{"formula": "triclinic Al3GaBi4S8", "sg": "P-1, triclinic", "xc": "PBEsol", "formation energy referenced to the C2/c phases of AlBiS2 and GaBiS2 [meV/atom]": 0.922}